DFT results

Within r2SCAN, Ca4CoSe5 (space group R-3m, no. 166) is found to have a largest on-site spin moment of 2.521 Bohr magnetons.
Within WC, Rh7Sn3 (space group C2/m, no. 12) is found to have an electronic DOS in a window of about ±0.2 eV centered on the Fermi energy of 0.678 states/eV per atom.
Within TPSSh, AsGeSe (space group Pnna, no. 52) (+1.5% strain applied along the [100] axis) is found to have a calculated direct band gap of 2.298 eV.
AlCu2GaO4 (space group P-3m1, no. 164) was studied in PBEsol, where its average volume per atom equals 10.4 Å3/atom.
Within PBEsol, Ba2LuWO6 (space group P4/mmm) (+2% uniaxial strain along [100], other dimensions held) is found to have an electronic DOS in a window of about ±0.2 eV centered on the Fermi energy of 0.277 states/eV per atom, an E_strain of 4.523 meV/atom and an axial stress under uniaxial loading (tensile positive) of 5.291 GPa.
Within r2SCAN, Mo3Ta4 (space group C2/m, no. 12) is found to have an average volume per atom of 16.9 Å3/atom.
Within MVS, Co3Ni3W2 (space group R32, no. 155) (ε_biax = +1.5% in the (0001) plane) is found to have a calculated VBM–CBM gap of 0.00 eV.
Within PBEsol, CuNbO3 (space group C2/m, no. 12) (+0.5% strain applied along the [001] axis) (remark: doubtful) is found to have a conduction-band effective mass of 1.91 m_e.
Within r2SCAN, AgCr4MnSe8 (space group F-43m, no. 216) (remark: doubtful: it includes the strain energy of another functional's geometry) is found to have a ΔEf of -0.77 eV/atom.
AlCu2InSe4 (space group Ama2, no. 40) was studied in r2SCAN, where its ρ_calc equals 5.262 g/cm^3, its mean nearest-neighbor separation equals 2.423 Å, its unit-cell parameter a equals 8.065 Å, its length of lattice vector b equals 8.082 Å and its cell length c equals 11.33 Å.
C2HfPb2V3 (space group P3m1, no. 156) was studied in r2SCAN, where its electronic DOS in a window of about ±0.2 eV centered on the Fermi energy equals 0.542 states/eV per atom.
Within r2SCAN, AgAu2In (space group I4/mmm, no. 139) (remark: doubtful) is found to have an average Fermi velocity of 13.15 10⁵ m/s.